Simulation summary

When YRh2Sb [P21/m] is calculated with DFT (r2SCAN), the electrons per atom (filled shells, Y 4d) is 2.0, the band centre from the Fermi level (filled shells, Y 4d) is -2.91 eV, the electrons per atom (filled shells, Rh 4d) is 8.5, the band centre from the Fermi level (filled shells, Rh 4d) is -2.52 eV, the electrons per atom (filled shells, Sb 5s) is 1.4 and the band centre from the Fermi level (filled shells, Sb 5s) is -10.68 eV.